First-principles data

Crystal; Space group; System; Functional; Remark; Result
SrPd5; P6/mmm; (10-11) top surface, current along [-12-10], single crystal with fully diffuse surfaces; r2SCAN + a Boltzmann size-effect model; "not checked against measurements; its bulk resistivity comes from a calculation that missed its lab check"; "thin-film resistivity at 295 K and 5 nm thickness 36.0 μΩ cm; thin-film resistivity at 295 K and 10 nm thickness 28.9 μΩ cm; thin-film resistivity at 295 K and 20 nm thickness 25.2 μΩ cm"
ε-Cu3Sn; Pmmn, orthorhombic; (111) top surface, in-plane current perpendicular to [10-1], single crystal, fully diffuse surfaces, setting with a < b; r2SCAN + a Boltzmann size-effect model; "not checked against measurements; its bulk resistivity comes from a calculation that missed its lab check"; "thin-film resistivity at 295 K and 5 nm thickness 15.1 μΩ cm; thin-film resistivity at 295 K and 10 nm thickness 10.8 μΩ cm; thin-film resistivity at 295 K and 20 nm thickness 8.45 μΩ cm"
Ag1 Al1 Li2; F-43m, cubic; monocrystalline with (001) top facet, current flow in the plane of that facet and normal to [110], zero surface specularity; r2SCAN + a Boltzmann size-effect model; "not checked against measurements; its bulk resistivity comes from a calculation that missed its lab check"; "thin-film resistivity at 295 K and 5 nm thickness 15.1 μΩ cm; thin-film resistivity at 295 K and 10 nm thickness 11.1 μΩ cm; thin-film resistivity at 295 K and 20 nm thickness 8.84 μΩ cm"
Au3 Zr1; Pmmn, orthorhombic; (100) top surface, current along [001], single crystal, fully diffuse surfaces, setting with a < b; r2SCAN + a Boltzmann size-effect model; "not checked against measurements; its bulk resistivity comes from a calculation that missed its lab check"; "thin-film resistivity at 295 K and 5 nm thickness 58.5 μΩ cm; thin-film resistivity at 295 K and 10 nm thickness 50.4 μΩ cm; thin-film resistivity at 295 K and 20 nm thickness 46.3 μΩ cm"
TaPd2; Immm; (111) top surface, current in that plane and perpendicular to [1-10], single crystal with fully diffuse surfaces; r2SCAN + a Boltzmann size-effect model; "not checked against measurements; its bulk resistivity comes from a calculation that missed its lab check"; "thin-film resistivity at 295 K and 5 nm thickness 52.1 μΩ cm; thin-film resistivity at 295 K and 10 nm thickness 40.7 μΩ cm; thin-film resistivity at 295 K and 20 nm thickness 34.6 μΩ cm"
Pt2Mo-type VNi2; Immm, orthorhombic; (010)-oriented single crystal, current direction [100], completely diffuse boundary scattering at the surfaces; r2SCAN + a Boltzmann size-effect model; "not checked against measurements; its bulk resistivity comes from a calculation that missed its lab check"; "thin-film resistivity at 295 K and 5 nm thickness 13.6 μΩ cm; thin-film resistivity at 295 K and 10 nm thickness 11.3 μΩ cm; thin-film resistivity at 295 K and 20 nm thickness 10.2 μΩ cm"
FeB-type titanium monosilicide; Pnma, orthorhombic; monocrystalline with (010) top facet, current flow in the plane of that facet and normal to [001], zero surface specularity; r2SCAN + a Boltzmann size-effect model; "not checked against measurements; its bulk resistivity comes from a calculation that missed its lab check"; "thin-film resistivity at 295 K and 5 nm thickness 52.9 μΩ cm; thin-film resistivity at 295 K and 10 nm thickness 37.7 μΩ cm; thin-film resistivity at 295 K and 20 nm thickness 29.2 μΩ cm"
Be2 Ta3; P4/mbm, tetragonal; orientation-averaged, single crystal, diffuse surface scattering (p = 0); PBEsol + a Boltzmann size-effect model; "not checked against measurements; its bulk resistivity comes from a calculation that missed its lab check; the phonons aren't converged"; "thin-film resistivity at 295 K and 5 nm thickness 44.3 μΩ cm; thin-film resistivity at 295 K and 10 nm thickness 39.3 μΩ cm; thin-film resistivity at 295 K and 20 nm thickness 36.9 μΩ cm; thin-film resistivity at 295 K and 50 nm thickness 35.5 μΩ cm"